DFT results

We ran r²SCAN+rVV10 on the band of the bend of SiH bonded to Ge and two Si (2 modes per cell) at the reacting site after the step GeH3* → GeH* + H2(g) (at two bonded surface atoms (Ge-GeH3 and Ge-H)) on otherwise H-covered Si(110) (1.3 nm² cell) (remark: the product may have lower forms) and found that its ν̃_harm of the band's lowest-wavenumber component is 623 cm-1 and its ν̃_harm of the band's highest-wavenumber component is 643 cm-1.
When the band of the antisymmetric C-H stretch of CH3 bonded to N (the lower in wavenumber of 2 such; 5 modes per cell) at the reacting site after the step O-H* + HfCp(NMe2)3 → O-Hf(C5H5)(NMe2)2* + HNMe2 on Q³ α-cristobalite SiO₂(101) surface (4.9 SiOH nm⁻²) (1.6 nm² cell) is calculated with r²SCAN+rVV10 (remark: such values missed their lab check in r2SCAN+rVV10; the product may have lower forms), the ν̃_harm of the band's lowest-wavenumber component is 2991 cm-1, the ν̃_harm of the band's highest-wavenumber component is 3038 cm-1, the harmonic frequency (E ⊥ surface) is 2995 cm-1 and the harmonic wavenumber ν̃ probed by an in-plane electric field is 3008 cm-1.